Computed values

Fe3Ge2 (R-3m) by r2SCAN meta-GGA => largest atomic moment 2.46 μB, magnetisation 0.00 T, size of the spin polarisation at Fermi level 0.00 %, lead of parallel spins over the best other order -7 meV per magnetic atom; vs observed: Fe1.5Ge (alloy, Ni2In type, P63/mmc): saturation moment per atom 0.84 μB
LuMnSn2 (C2/m) by r2SCAN meta-GGA => calculated band gap 0.00 eV
ZnGeO3 ilmenite by r2SCAN meta-GGA => volume 9.9 Å³/atom
Ta2Te (P4/nmm) by linear response in r2SCAN => electron-phonon coupling λ in r2SCAN 1.28
Ba4SrO5 (I4/m) by AFQMC on cohesion (with the RPA's size correction) => cohesive energy by AFQMC 5.12 eV per atom, share of the cohesive energy that comes from correlation 40 %
Cu3Ga (P63/mmc) by r2SCAN meta-GGA => shear modulus 51 GPa, Young's modulus 137 GPa
Y3Ni6Ge2 (Im-3m), double counting: fixed, bands: r2scan, kelvin: 600 by r2SCAN+DMFT at 600 K with a fixed double counting, paramagnetic => paramagnet's gap by DMFT 0.0 eV, mass enhancement by DMFT 1.26
Hg3Al2Se6 (R3) by r2SCAN meta-GGA => volume 27.9 Å³/atom
Sr3AsP2 (P-62m) by AFQMC on cohesion (against r2SCAN+rVV10) => correction by AFQMC to the cohesive energy -0.24 eV per atom
SrLaPt8B2 (P6/mmm) by r2SCAN meta-GGA => net moment 0.00 μB/atom
bazirite (BaZrSi3O9) by diffusion Monte Carlo on cohesion (with LDA's fixed nodes) => cohesive energy by diffusion Monte Carlo 6.652 eV per atom
Sr9Ag2Cd4O14 (C2/m) by HSE06 hybrid DFT => calculated band gap 2.83 eV